[DFT (r2SCAN)] Zr3Ni (space group Pnma, No. 62), (012) face, treated as non-magnetic: surface energy γ = 1.95 J m-2
[DFT (r2SCAN)] CrZr6Br12 (space group R-3), (0001) surface, no spin: surface energy γ = 0.09 J m-2
[DFT (r2SCAN)] MnPd15S16 (space group C2/m, No. 12), (100) face: surface energy γ = 0.95 J m-2
[DFT (r2SCAN)] SrCu2Si (space group Pmmn), (012) surface: surface energy γ = 0.94 J m-2